Simulation summary

1. SiBi4Te7 in P-3m1, +1.5% biaxial strain in the (0001) plane: GFN1-xTB (tight binding) atomic volume 28.5 Å³/atom
2. WTeO6 in P-3: HLE17 threshold energy for strong absorption (10 per micrometer) 2.463 eV, spectral reflectance at 589 nm 26.69 %, 589 nm refractive index 3.136, k (589 nm) 0.061, 193 nm refractive index 1.295, k (193 nm) 0.663
3. CrMg2CaSe4 in Fmmm: HSE06 hybrid DFT (remark: not the ground state) enthalpy of formation -1.41 eV atom⁻¹
4. LiScBaSSe2 in Cmcm: DFT (PBEsol) enthalpy of formation -1.83 eV atom⁻¹
5. InSe, freestanding sheet: PBE0@PBE calculated E_g^dir 2.939 eV
6. HfSn2Se5S in Cm: HSEsol calculated E_g^dir 1.288 eV
7. Hf2NbSiC4 in P3m1: DFT (PBEsol) atomic volume 13.8 Å³/atom
8. PdCs2F3I in Amm2: r2SCAN meta-GGA atomic volume 26.6 Å³/atom